DFT results

Q: What does HISS give for an O vacancy near the interface of amorphous HfO2 on monolayer WSe2 (2.0 Å into the amorphous HfO2 from interface 1, total charge 0, reaction: the O vacancy + H2 → 2 H on its cations) (remark: one path at one site in one model; the H2 is bound to the site; a doubtful saddle; no saddle lies above both ends; not checked against measurements)?
A: The relative energy of the transition state (zero: separated neutral site and H₂ gas molecule) is 0.07 eV.

Q: What does scalar-relativistic LDA give for a single gas-phase pair of neutral Co and Au atoms (lowest electronic state found, relative to the separated-atom limit) (remark: not checked against measurements)?
A: The interaction energy at a separation of 1.4 Å is 22.49 eV, the interaction energy at a separation of 1.5 Å is 12.88 eV, the interaction energy at a separation of 1.6 Å is 6.721 eV, the interaction energy at a separation of 1.8 Å is 0.290 eV, the interaction energy at a separation of 2 Å is -2.293 eV and the interaction energy at a separation of 2.2 Å is -3.058 eV.

Q: What does B2GP-PLYP-D3(BJ)//ωB97X-D3(BJ) give for the gas-phase dissociative ionization e⁻ + Hf(NMe2)(OH)3 → Hf(OH)3 + NMe2⁺ + 2 e⁻ (remark: not checked against measurements; a ground state's spin is unsure; the ion is taken intact, though it has a lower isomer)?
A: The minimum energy thermochemically required for the reaction at 0 K is 12.84 eV.

Task: estimate the PBE0-D3(BJ)//ωB97X-D3(BJ) result for gaseous IrF⁺ (quartet, cation of: iridium monofluoride) (remark: the doublet is spin-contaminated, so the true gap may differ much).
Answer: ΔE_elec (doublet − quartet) 0.43 eV

Q: What does LAK on r2SCAN geometries give for an O vacancy holding one H (charge 0; as H on metal; the missing O was bonded to 1 In and 2 Zn; nearest metals In at 1.6 Å, Zn at 2.2 Å, Zn at 2.4 Å, Zn at 3.1 Å and Ga at 3.4 Å) in amorphous In-Ga-Zn oxide (In:Ga:Zn = 1:1:2) (remark: not checked against measurements; a learned potential made the glass; it may ionize in a larger cell; this form is never the stable one in HSE06)?
A: The rms width of the whole ESR spectrum from In, Ga and H hyperfine coupling is 347.9 mT, the standard deviation of the complete electron paramagnetic resonance line shape from hyperfine coupling to all indium, gallium and hydrogen nuclei but the single largest contributor is 27.3 mT and the spin-density participation ratio normalised to a cell of about 160 atoms is 0.046.

Q: What does ωB97X-D3(BJ) give for the encounter complex of RhCl(CO)₂ and CH₃OH en route to the oxidative-addition product RhH(CH₃O)Cl(CO)₂ in the gas phase (singlet state)?
A: The S − S(separated reactants) at 298 K and 1 bar is -162.0 J/(mol K) and the Hirshfeld group charge Q of the atoms originating from the first reactant is -0.16 e.

Q: What does r2SCAN ΔSCF give for a vacancy of O next to a vacancy of O in wurtzite BeO (P63mc) (charge +2, atom: O with 5 Be at 1.65 to 2.06 Å, 2.6 Å from the defect) (remark: such values missed their lab check)?
A: The E_B(O 1s) − E_B(O 1s, perfect crystal) is 1.19 eV, the initial-state term of ΔE_B(O 1s) (defective minus perfect crystal) is 1.55 eV and the final-state term of the O 1s CLS (referenced to the defect-free bulk) is -0.36 eV.

Q: What does r2SCAN+rVV10 give for one Ir atom on substrate-free monolayer 1H-MoS₂ with an isolated O_S point defect in the top S sublayer (initial adsorption site, atom arriving from below) (remark: this method missed its lab check)?
A: The z coordinate relative to the sheet's mid-plane is -2.66 Å.

Q: What does r2SCAN+rVV10 give for wurtzite AlN with Mg on 25% of the cation sites and Ta on 12.5% of the cation sites ((0001) film at +2% biaxial strain, one quasi-random Al30Mg12Ta6N48 cell)?
A: The average AIM (Bader) charge of Al is 2.49 e, the average AIM (Bader) charge of Ta is 2.52 e, the average AIM (Bader) charge of Mg is 1.70 e and the average AIM (Bader) charge of N is -2.30 e.

Q: What does r2SCAN-D4//PBE0-D3(BJ) give for the gas-phase reaction Ru(EtCp)(dmpd) + NH3 → Ru(dmpd)(NH2) + EtCpH (dmpd: 2,4-dimethylpentadienyl) (remark: not checked against measurements; the saddle lies below the separated products; the barrier from the reactants' complex may be much higher)?
A: The enthalpy of activation at 298 K (one step, relative to separated reactants) is 145.9 kJ/mol.

Task: estimate the harmonic transition-state theory on optB88-vdW//rev-vdW-DF2 result for the reaction HI* + Cl* → HCl* + I* on Mo(110) (remark: the same calculation in rev-vdW-DF2 missed its lab check on barriers).
Answer: log10 of the forward rate constant in s⁻¹ at 200 °C, per site at unit coverages 10.8, log10 of the forward rate constant in s⁻¹ at 300 °C, per site at unit coverages 11.2, log10 of the forward rate constant in s⁻¹ at 400 °C, per site at unit coverages 11.4 and log10 of the site-normalized backward rate constant in s⁻¹ at unit coverages, 300 °C 10.4

Q: What does harmonic transition-state theory on RPBE//rev-vdW-DF2 give for the surface step HCl(ads) → Cl(ads) + H(ads) on C54-phase TiSi₂(111) with Si termination?
A: The log10 of the forward rate constant in s⁻¹ at 200 °C is 9.8, the log10 of the forward rate constant in s⁻¹ at 300 °C is 10.1, the log10 of the forward rate constant in s⁻¹ at 400 °C is 10.3, the log10 of the site-normalized backward rate constant in s⁻¹ at unit coverages, 300 °C is 4.3 and the common logarithm of the reaction probability per molecule striking the surface from the gas at 300 °C is -4.3.

Task: estimate the ωB97X-D3(BJ) result for the transition state of the gas-phase protolysis Pt(CH3)2(CO)2 + HCl → Pt(CH3)Cl(CO)2 + CH4 (singlet path).
Answer: Pt···C separation in the bond undergoing cleavage 2.26 Å, Pt-C Mayer bond order (breaking bond) 0.53, H···Cl separation in the bond undergoing cleavage 1.69 Å, H-Cl Mayer bond order (breaking bond) 0.43, interatomic distance R(Pt-Cl) of the incipient bond 2.91 Å and Mayer bond index for the forming Pt-Cl bond 0.22

Task: estimate the HSE06 (relaxed in HSE06) result for the O-site N dopant in amorphous InGaZnO (In/Ga/Zn = 3/1/2) (site-averaged value) (remark: a learned potential made the glass; not checked against measurements, and a related check on crystals missed).
Answer: correlation energy U -0.09 eV

Task: estimate the one-shot HSE06 on r2SCAN+rVV10 orbitals and geometries result for a free-standing (210) film of 3 cation layers cut from brookite (Pbca) TiO2 (indexed on a 9.2 × 5.4 × 5.1 Å cell, bare) (remark: not checked against measurements; the k-mesh can miss a band edge).
Answer: two-surface average ionization energy (IE) 8.35 eV

Task: estimate the DD-r2SCAN result for the Ga_Si-Pt_Si complex in Si-I (spin magnetic moments of 0 and 1 μB in charge states +1 and 0, respectively) (remark: such values missed their lab check).
Answer: PL band width W(0 K) for electron capture by the +1 state 0.10 eV and spectral width of the emission at T = 0 K (h⁺ capture, initial q = 0) 0.09 eV